[r²SCAN+rVV10] hydroxylated monoclinic HfO2(-111) surface (2.3 terminal OH/nm², 2.3 bridging OH/nm²), surface O atom (bonded to 2 Hf, and to Ru of the adsorbate; 0.7 Å below the adsorbate-free surface's top heavy atom) beside the adsorbed product of the step O-H* + Ru(EtCp)(dmpd) → O-Ru(EtCp)* + Hdmpd (dmpd = 2,4-dimethylpentadienyl), surface coverage 0.76 nm⁻² (remark: the product may have lower forms): shortest O-Hf bond distance = 1.99 angstrom, longest O–Hf bond = 2.10 angstrom, O–Ru bond length to the adsorbate = 2.16 angstrom